Computed values

With HSE06 hybrid DFT, we obtain for the Si-Sr pair (SiHf–SrHf) in HfO2 (Pca2_1, #29) a binding energy (positive if they attract) (Si_Hf(0) + Sr_Hf(-2) → Si_Hf–Sr_Hf(-2)) of 0.86 eV.

Calculations on B on Si's site next to O on C's site in 4H-SiC (P63mc) with HSE06 hybrid DFT yield a binding energy (positive if they attract) (Fermi level at the valence band's top) of 2.18 eV, a binding energy (positive if they attract) (Fermi level at mid-gap) of 2.48 eV, a binding energy (positive if they attract) (Fermi level at the conduction band's bottom) of 0.92 eV and a binding energy (positive if they attract) (between neutral defects) of 3.76 eV.

With r2SCAN meta-GGA, we obtain for the Al-Mg pair (AlHf–MgHf) in ordered Hf0.5Zr0.5O2 (Pc, #7) (alloy with ordered site occupancy) (remark: the host may rearrange around Al_Hf–Mg_Hf(-1)) a binding energy (positive if they attract) (Al_Hf(0) + Mg_Hf(-1) → Al_Hf–Mg_Hf(-1)) of 1.03 eV.

Calculations on Ca on Zr's site next to Sr on Zr's site in monoclinic ZrO2 (P21/c) with HSE06 hybrid DFT (remark: the host may rearrange around Ca_Zr–Sr_Zr(0); the host may rearrange around Ca_Zr(0); the host may rearrange around Sr_Zr(0)) yield a binding energy (positive if they attract) (Ca_Zr(0) + Sr_Zr(0) → Ca_Zr–Sr_Zr(0)) of 1.27 eV.

Calculations on the Zn-Si pair (Zn_Si–Si_i) in diamond cubic Si (Fd-3m, #227) with r2SCAN meta-GGA (remark: Zn_Si–Si_i(+1) has rearranged away from the named sites) yield a binding energy (positive if they attract) (Zn_Si(-1) + Si_i(+2) → Zn_Si–Si_i(+1)) of 3.39 eV.

Calculations on Be on Ga's site next to interstitial H in beta-Ga2O3 (C2/m) with HSE06 hybrid DFT yield a binding energy (positive if they attract) (Be_Ga(0) + H_i(+1) → Be_Ga–H_i(+1)) of 0.33 eV and a binding energy (positive if they attract) (Be_Ga(-1) + H_i(+1) → Be_Ga–H_i(0)) of 0.97 eV.

With PBE0, we obtain for the Cl-vacancy pair (ClO–VAl) in alpha-Al2O3 (remark: Cl_O–v_Al can rearrange into a lower defect; v_Al can rearrange into a lower defect) a binding energy (positive if they attract) (Cl_O(+1) + v_Al(0) → Cl_O–v_Al(+1)) of 2.96 eV, a binding energy (positive if they attract) (Cl_O(+1) + v_Al(-1) → Cl_O–v_Al(0)) of 3.16 eV, a binding energy (positive if they attract) (Cl_O(+1) + v_Al(-2) → Cl_O–v_Al(-1)) of 3.11 eV and a binding energy (positive if they attract) (Cl_O(+1) + v_Al(-3) → Cl_O–v_Al(-2)) of 2.93 eV.

With r2SCAN meta-GGA, we obtain for the Li-Be pair (Li_Ga–Be_i) in wurtzite GaN (remark: Li_Ga–Be_i(0) can rearrange into a lower defect; Li_Ga–Be_i(0) is lower with its parts further apart; Li_Ga–Be_i can rearrange into a lower defect) a binding energy (positive if they attract) (Li_Ga(-2) + Be_i(+2) → Li_Ga–Be_i(0)) of 3.65 eV.

With PBE0, we obtain for the C-Ti pair (CSi–TiSi) in beta-Si3N4 a binding energy (positive if they attract) (C_Si(+1) + Ti_Si(0) → C_Si–Ti_Si(+1)) of 0.64 eV, a binding energy (positive if they attract) (C_Si(0) + Ti_Si(0) → C_Si–Ti_Si(0)) of 0.31 eV, a binding energy (positive if they attract) (C_Si(0) + Ti_Si(-1) → C_Si–Ti_Si(-1)) of 0.56 eV, a binding energy (positive if they attract) (C_Si(-1) + Ti_Si(-1) → C_Si–Ti_Si(-2)) of 0.69 eV and a binding energy (positive if they attract) (C_Si(-2) + Ti_Si(-1) → C_Si–Ti_Si(-3)) of -0.01 eV.

Calculations on the Ge-N pair (GeLa–NO) in A-La2O3 with PBE0 (remark: the host may rearrange around N_O(+2)) yield a binding energy (positive if they attract) (Ge_La(+1) + N_O(+2) → Ge_La–N_O(+3)) of 0.83 eV.

Calculations on the N-vacancy pair (NO–VZn) in InGaZnO4 (P2/m, #10) (alloy with ordered site occupancy) with r2SCAN meta-GGA (remark: N_O–v_Zn(+3) can rearrange into a lower defect; the host may rearrange around N_O–v_Zn(+3); N_O–v_Zn can rearrange into a lower defect; N_O(+4) may not be converged) yield a binding energy (positive if they attract) (N_O(+4) + v_Zn(-1) → N_O–v_Zn(+3)) of 4.82 eV.

Calculations on the C-Zr pair (CO–ZrSi) in low quartz (SiO2) with r2SCAN meta-GGA (remark: C_O–Zr_Si(+2) may not be converged) yield a binding energy (positive if they attract) (C_O(+2) + Zr_Si(0) → C_O–Zr_Si(+2)) of 1.26 eV.

Calculations on the Ag-N pair (AgZn–NO) in zincite (ZnO) with r2SCAN meta-GGA yield a binding energy (positive if they attract) (Ag_Zn(0) + N_O(0) → Ag_Zn–N_O(0)) of 0.80 eV and a binding energy (positive if they attract) (Ag_Zn(-1) + N_O(0) → Ag_Zn–N_O(-1)) of 0.63 eV.

With PBE0, we obtain for the Al-N pair (AlSi–NO) in zircon-type ZrSiO4 (remark: Al_Si–N_O(+6) has rearranged away from the named sites; Al_Si–N_O(+6) may not be converged; N_O(+5) can rearrange into a lower defect; N_O(+5) may not be converged; the host may rearrange around N_O(+5)) a binding energy (positive if they attract) (Al_Si(+1) + N_O(+5) → Al_Si–N_O(+6)) of 5.52 eV.

With HSE06 hybrid DFT, we obtain for C on N's site next to Ge on Al's site in wurtzite AlN (P63mc) (remark: C_N(+5) may not be converged) a binding energy (positive if they attract) (Fermi level at the valence band's top) of -0.96 eV.